formula & symmetry & system & method & remark & result & measured \\
\hline
trigonal Zn2Al2S2Se3 & P-3m1, No. 164 & - & HSE06+D3(BJ) & - & theoretical minimum direct band gap 1.707 eV & - \\
cubic Cs2ThCl6 & Fm-3m, No. 225 & - & MACE-MPA-0 (machine-learned potential) & - & formation enthalpy -2.30 eV atom⁻¹ & Cs2ThCl6 (P-3m1): formation enthalpy -508.7 kcal/mol, or -2.451 eV/atom (298 K, solution calorimetry) \\
monoclinic LiHSe & Cc, No. 9 & - & r²SCAN & - & V/N 18.1 A^3/atom & - \\
hexagonal TaW3Se6Te2 & P-6m2, No. 187 & - & rev-vdW-DF2 & - & formation enthalpy -0.45 eV atom⁻¹ & - \\
trigonal NbSnS2Se2 & P-3m1, No. 164 & - & r2SCAN+D3(BJ) & - & DOS near EF (about ±0.2 eV) 0.357 states/eV per atom & - \\
Mn4Fe3Pt & Fmmm & on the lattice of Mn4Fe3Ni & r²SCAN & - & DOS near EF (about ±0.2 eV) 0.653 states/eV per atom; DOS spin polarization near EF 54.18 %; highest spin moment of any atom 2.947 μ_B & - \\
triclinic ordered Hf0.125Ti0.875O2 & P1, No. 1 & -2% axial strain in the [001] direction & GGA-PBEsol & - & orientationally averaged effective hole mass (harmonic average) 1.576 m_e; energy relative to the unstrained structure 2.302 meV per atom; uniaxial stress (+ tensile, − compressive) -3.125 GPa & - \\
β-WSi2 & - & -0.8% axial strain in the [1-100] direction & r²SCAN & doubtful: the gap is so narrow that the bands may be crossed or inverted & theoretical minimum direct band gap 0.806 eV & - \\
orthorhombic SrYF5 & Immm, No. 71 & - & r²SCAN & doubtful & orientationally averaged effective hole mass (harmonic average) 6.902 m_e & - \\
tetragonal NaCa2GaO4 & I-42m, No. 121 & - & vdW-DF3-opt1 & - & theoretical minimum direct band gap 3.262 eV & - \\
orthorhombic Zr3SnSi & Cmmm, No. 65 & - & TM & - & formation enthalpy -0.83 eV atom⁻¹ & - \\
orthorhombic AlCoSe3 & Cmc2_1, No. 36 & - & PET-OMat-S (machine-learned potential) & - & V/N 18.9 A^3/atom & - \\